compound; symmetry; system; theory; remark; formation energy [eV]
CaAl2Si2; P-3m1; neutral silicon vacancy defect, under +1% of biaxial strain in the (0001) plane, 30-atom cell, from the pure elements; LDA; doubtful: it includes the strain energy of another functional's geometry; 2.0
Ta2O5; Pbam; neutral oxygen vacancy defect (site 3 of 3), 28-atom cell, O-rich; SCAN; doubtful: it includes the strain energy of another functional's geometry; 6.5
Si2GeSn; P3m1; neutral tin-on-silicon antisite (next to 3 Ge and 1 Si), 32-atom cell, from the pure elements; r²SCAN; -; 0.1
HfZrO4; I4_1/a; neutral oxygen vacancy defect, 24-atom cell, from the pure elements; MACE-MPA-0 (machine-learned potential); -; 5.9
SiO2; P1; neutral oxygen vacancy defect (site 4 of 8), 24-atom cell, O-rich; PBE; doubtful: it includes the strain energy of another functional's geometry; 5.4
defect chalcopyrite ZnGa2Te4; I-4; neutral Ga vacancy (site 2 of 2), 35-atom cell, from the pure elements; PBE; -; 2.0
Sn3Si5; R3m; neutral silicon vacancy defect (site 5 of 5), 32-atom cell, Si-rich; PET-OMat-S (machine-learned potential); -; 1.3
In4P2AsSb; Pmm2; neutral arsenic-on-indium antisite (next to 2 P and 2 Sb), 32-atom cell, from the pure elements; PBEsol; -; 1.3